Simulation summary

## RuPt2AgAl4 [R-3m]
GAM results
density of states within about 0.2 eV of the Fermi level: 0.186 states/eV per atom

## C$_{20}$H$_{14}$N$_2$O$_2$ [P$\bar{1}$]
HSE06+D3(BJ) results
calculated smallest direct gap: 2.707 eV

## Zr$_2$ScAs [Cmcm]
GGA-PBEsol results
remark: without LO-TO splitting
highest zone-center phonon frequency: 245 cm⁻¹

## Lu$_2$SbBi [R$\bar{3}$m]
r²SCAN results
density: 9.780 g/cm³
mean distance to the nearest neighbour: 3.057 Å
lattice constant a: 4.338 Å
lattice constant c: 21.27 Å
mean distance from the Lu site to its 6 nearest neighbours: 3.069 Å